First-principles data

monoclinic HfO2 in P21/c, Mg on Hf's site next to Sc on Hf's site, charge 0, spin 1/2, about C1 symmetry, nucleus: Hf with 7 O at 2.03 to 2.30 Å, 2.3 Å from the atom with the most spin by HSE06 hybrid DFT (remark: the isotropic part lacks core polarization) => ¹⁷⁷Hf HFC principal value Aii (lowest in magnitude) -4.32 MHz, ¹⁷⁷Hf A-tensor eigenvalue of intermediate magnitude -6.16 MHz, principal component of A(¹⁷⁷Hf) with the largest absolute value -6.46 MHz